{"compound": "monoclinic La2CoSi2", "space_group": "#12", "method": "r2SCAN", "plasma energy [eV]": 1.60, "square root of the mean-square Fermi velocity [×10⁵ m/s]": 2.09, "resistivity–mean free path product (ρλ) [×10⁻¹⁶ Ω m²]": 43.8, "smallest principal plasma frequency [eV]": 1.54, "maximum Drude plasma frequency [eV]": 1.64, "resistivity × MFP along the best axis [×10⁻¹⁶ Ω m²]": 42.0}
{"compound": "tetragonal Sc4TiN4", "space_group": "#87", "method": "r2SCAN", "plasma energy [eV]": 3.07, "square root of the mean-square Fermi velocity [×10⁵ m/s]": 3.80, "resistivity–mean free path product (ρλ) [×10⁻¹⁶ Ω m²]": 22.3, "smallest principal plasma frequency [eV]": 2.28, "maximum Drude plasma frequency [eV]": 3.40, "resistivity × MFP along the best axis [×10⁻¹⁶ Ω m²]": 20.1}
{"compound": "Pd2Pt8In", "space_group": "C2/m", "method": "r2SCAN", "plasma energy [eV]": 3.60, "square root of the mean-square Fermi velocity [×10⁵ m/s]": 2.52, "resistivity–mean free path product (ρλ) [×10⁻¹⁶ Ω m²]": 11.6, "smallest principal plasma frequency [eV]": 3.23, "maximum Drude plasma frequency [eV]": 3.83, "resistivity × MFP along the best axis [×10⁻¹⁶ Ω m²]": 10.3}
{"compound": "SrPtSn2", "space_group": "Immm", "method": "r2SCAN", "plasma energy [eV]": 3.24, "square root of the mean-square Fermi velocity [×10⁵ m/s]": 5.31, "resistivity–mean free path product (ρλ) [×10⁻¹⁶ Ω m²]": 27.8, "smallest principal plasma frequency [eV]": 2.01, "maximum Drude plasma frequency [eV]": 4.38, "resistivity × MFP along the best axis [×10⁻¹⁶ Ω m²]": 15.9}
{"compound": "tetragonal NbPd14In", "space_group": "#123", "method": "r2SCAN", "plasma energy [eV]": 3.76, "square root of the mean-square Fermi velocity [×10⁵ m/s]": 3.04, "resistivity–mean free path product (ρλ) [×10⁻¹⁶ Ω m²]": 13.0, "smallest principal plasma frequency [eV]": 3.44, "maximum Drude plasma frequency [eV]": 3.91, "resistivity × MFP along the best axis [×10⁻¹⁶ Ω m²]": 13.0}
{"compound": "tetragonal Ca2CuAu4Ge3", "space_group": "#115", "method": "r2SCAN", "plasma energy [eV]": 4.76, "square root of the mean-square Fermi velocity [×10⁵ m/s]": 7.30, "resistivity–mean free path product (ρλ) [×10⁻¹⁶ Ω m²]": 16.5, "smallest principal plasma frequency [eV]": 4.04, "maximum Drude plasma frequency [eV]": 5.09, "resistivity × MFP along the best axis [×10⁻¹⁶ Ω m²]": 14.3}
{"compound": "tetragonal CrRh5Pt2", "space_group": "#139", "method": "r2SCAN", "plasma energy [eV]": 6.68, "square root of the mean-square Fermi velocity [×10⁵ m/s]": 5.07, "resistivity–mean free path product (ρλ) [×10⁻¹⁶ Ω m²]": 6.00, "smallest principal plasma frequency [eV]": 6.03, "maximum Drude plasma frequency [eV]": 6.98, "resistivity × MFP along the best axis [×10⁻¹⁶ Ω m²]": 5.61}
{"compound": "tetragonal Sr4CaMn2O6S2", "space_group": "#115", "method": "r2SCAN", "plasma energy [eV]": 1.02, "square root of the mean-square Fermi velocity [×10⁵ m/s]": 2.19, "resistivity–mean free path product (ρλ) [×10⁻¹⁶ Ω m²]": 130, "smallest principal plasma frequency [eV]": 0.16, "maximum Drude plasma frequency [eV]": 1.25, "resistivity × MFP along the best axis [×10⁻¹⁶ Ω m²]": 88.3}
{"compound": "orthorhombic La2YRhAl3Si2", "space_group": "#38", "method": "r2SCAN", "plasma energy [eV]": 2.68, "square root of the mean-square Fermi velocity [×10⁵ m/s]": 4.20, "resistivity–mean free path product (ρλ) [×10⁻¹⁶ Ω m²]": 29.3, "smallest principal plasma frequency [eV]": 2.30, "maximum Drude plasma frequency [eV]": 2.90, "resistivity × MFP along the best axis [×10⁻¹⁶ Ω m²]": 23.9}
{"compound": "cubic Eu3InO", "space_group": "#221", "method": "r2SCAN+rVV10", "plasma energy [eV]": 2.71, "square root of the mean-square Fermi velocity [×10⁵ m/s]": 1.86, "resistivity–mean free path product (ρλ) [×10⁻¹⁶ Ω m²]": 19.6, "spin polarisation of the current [%]": -79}
{"compound": "Tb2InGe2", "space_group": "P4/mbm", "method": "r2SCAN", "plasma energy [eV]": 3.64, "square root of the mean-square Fermi velocity [×10⁵ m/s]": 5.27, "resistivity–mean free path product (ρλ) [×10⁻¹⁶ Ω m²]": 20.3, "smallest principal plasma frequency [eV]": 3.43, "maximum Drude plasma frequency [eV]": 4.02, "resistivity × MFP along the best axis [×10⁻¹⁶ Ω m²]": 16.2}
{"compound": "Ba2Al7Ge", "space_group": "P-4m2", "method": "r2SCAN", "plasma energy [eV]": 4.23, "square root of the mean-square Fermi velocity [×10⁵ m/s]": 8.30, "resistivity–mean free path product (ρλ) [×10⁻¹⁶ Ω m²]": 24.5, "smallest principal plasma frequency [eV]": 1.52, "maximum Drude plasma frequency [eV]": 5.07, "resistivity × MFP along the best axis [×10⁻¹⁶ Ω m²]": 17.4}